Simulation summary

Q: What does r2SCAN on r2SCAN+rVV10 geometries give for a surface O atom (bonded to H and 3 La; donating an H bond to O; 0.4 Å above the adsorbate-free surface's top heavy atom) beside reacted MeOH (split into CH3O (on La) and H (on La and O)) on bare (0001)-oriented slab of hexagonal La2O3 (at a coverage of 0.83/nm²) (remark: other products may be lower)?
A: The Bader charge of O (ground state) is -1.41 e.

Q: What does LAK + Boltzmann transport with a constant mean free path give for V5SiB2 (I4/mcm, No. 140) (cell and coordinates from the r²SCAN meta-GGA) (remark: the same calculation in r2SCAN missed its lab check)?
A: The ordinary weak-field Hall coefficient at 295 K (negative if electron-like) (field along a) is 4.23 ×10⁻¹⁰ m³/C, the ordinary weak-field Hall coefficient at 295 K (negative if electron-like) (field along c) is 4.43 ×10⁻¹⁰ m³/C and the ordinary weak-field Hall coefficient at 295 K (negative if electron-like) (averaged over directions) is 4.30 ×10⁻¹⁰ m³/C.

Q: What does r2SCAN with a full core hole give for a hydroxyl's O at interstitial H (charge +1) in amorphous 4:1:1 indium-gallium-zinc oxide (remark: such values missed their lab check; a learned potential made the glass; some sites aren't minima in HSE06; some sites include a lasting rearrangement of the glass)?
A: The scatter (1σ) of the shift of the centroid of the O K-edge absorption (over 16 sites) is 0.20 eV, the shift of the centroid of the O K-edge absorption (relative to the same atom without the defect, mean over the 3 sites where it's bonded to 2 In) is 1.08 eV, the shift of the centroid of the O K-edge absorption (relative to the same atom without the defect, mean over the 5 sites where it's bonded to 2 In and 1 Zn) is 1.06 eV and the shift of the centroid of the O K-edge absorption (relative to the same atom without the defect, mean over the 5 sites where it's bonded to 3 In) is 1.02 eV.

Q: What does r2SCAN+rVV10 give for a free-standing (010) film of 6 cation layers cut from antipolar orthorhombic (Pbca) HfO2 (indexed on a 10.0 × 5.2 × 5.0 Å cell, in-plane lattice relaxed, with areas as cut, bare) (remark: not checked against measurements)?
A: The effective coordination number in cation layer 1 (counted from the surface, mean of both faces) is 5.1, the effective coordination number in cation layer 2 (counted from the surface, mean of both faces) is 6.7 and the effective coordination number in cation layer 3 (counted from the surface, mean of both faces) is 6.9.

Task: estimate the r2SCAN + SOC + a Boltzmann size-effect model result for HfIr3 (Pm-3m) (averaged over orientations, single crystal with fully diffuse surfaces) (remark: not checked against measurements; its bulk resistivity comes from a calculation that missed its lab check).
Answer: square-wire resistivity at 295 K (5 nm wide) 31.4 μΩ cm, square-wire resistivity at 295 K (10 nm wide) 22.3 μΩ cm, square-wire resistivity at 295 K (20 nm wide) 17.6 μΩ cm and square-wire resistivity at 295 K (50 nm wide) 14.9 μΩ cm

Task: estimate the RPBE on rescaled r2SCAN geometries result for cleavage along a (0001) plane doped with Ca at Ru sites in Ru (P6_3/mmc, No. 194) (3.95 Ca atoms/nm² (1 per 4 primitive surface cells), charge-neutral supercell, cleaved between atomic layers 2.13 Å apart) (remark: the same calculation in r2SCAN missed its lab check).
Answer: change in the relaxed work of separation per Ca atom (its segregation energy from the crystal to the new surface, negative if it embrittles) -3.43 eV and relative change in the relaxed work of separation (from the pure crystal's) -43.5 %

Task: estimate the harmonic transition-state theory on RPBE//rev-vdW-DF2 result for the reaction RuF2* → RuF* + F* on Ru/Si-terminated CsCl-type RuSi(110).
Answer: log10 of the forward rate constant in s⁻¹ (200 °C) 11.2, log10 of the forward rate constant in s⁻¹ (300 °C) 11.5, log10 of the forward rate constant in s⁻¹ (400 °C) 11.8 and log10 of the backward rate constant in s⁻¹ (300 °C, per site at unit coverages) 1.8

Q: What does PBE0-D3(BJ)//ωB97X-D3(BJ) give for the ion-pair process e⁻ + MoBr(CO)3 → [MoBr(CO)2]⁻ + [CO]⁺ + e⁻ (gas phase) (remark: not checked against measurements)?
A: The thermochemical threshold energy at 0 K is 13.48 eV.